At the PBEsol level, a HfZr2TiN2(010) slab in No. 38 (thickness t = 3.8 Å) shows an electron work function of 3.58 eV. According to r2SCAN, a neutral O monovacancy (V(O)) (site 2 of 2) in LuGe2TaO8 in No. 82 (vs. pure elements, 24 atoms/cell) has a formation energy of 3.98 eV. According to PET-MAD-S 1.6 (machine-learned potential), Be substituting for Si in TaSi2 in P3212 (1 in 18) has a substitutional energy of 0.54 eV. According to BEEF-vdW, a Pd4Cu5(110) slab in No. 139 (thickness t = 5.7 Å) (remark: doubtful: it includes the strain energy of another functional's geometry) has a surface formation energy of 1.38 J/m². According to HSE06, TiV5 in No. 65 (remark: doubtful: it includes the strain energy of another functional's geometry) has a formation energy per atom of 0.06 eV per atom. According to PBEsol, a Cd-on-Al substitution (Cd(Al)) (next to 1 Al and 4 Au) in Ba2Au2Al6Si3 in No. 107 (1-in-12 replacement) has a substitutional energy of 0.58 eV. According to PBEsol, a Ti2VFe(110) slab in No. 123 (thickness t = 4.1 Å) has a surface formation energy of 2.21 J/m². At the SCAN+rVV10 level, a Ti-on-Hf substitution (Ti(Hf)) (site 1 of 2) in Hf4TaSe10 in No. 2 (1-in-8 replacement) (remark: doubtful: it includes the strain energy of another functional's geometry) shows a substitutional energy of 0.61 eV. At the LDA level, Y3GeTe2 in No. 71 (remark: doubtful: it includes the strain energy of another functional's geometry) shows a formation energy per atom of -1.36 eV per atom. At the TASK level, a neutral interstitial H atom (H(i)) in Pb4SnS4Se in No. 12 (simulation box of 30 atoms) shows a computed width of the largest electronic gap close to EF of 1.066 eV and a computed ε(lowest unoccupied) − ε(highest occupied) of 0.000 eV. According to PBEsol, a Mn-on-Sn substitution (Mn(Sn)) in alpha-PbO2-type tin dioxide (Mn doping level: 12.5%) has a total spin moment ms of the cell of 3 μ_B and a largest on-site spin moment of 2.515 μ_B. According to r2SCAN, Hf3Ni4Ge2Si2 in No. 71 has a density of states within about 0.4 eV of the Fermi energy of 0.344 states/eV per atom, an isotropic shear modulus μ (Hill approximation) of 112.0 GPa, a Hill-averaged Young's modulus of 278.1 GPa, a Poisson's ratio (Voigt–Reuss–Hill average) of 0.242, a longitudinal wave speed cL in a polycrystal of 5.650 km s⁻¹ and a polycrystalline transverse sound velocity of 3.295 km s⁻¹.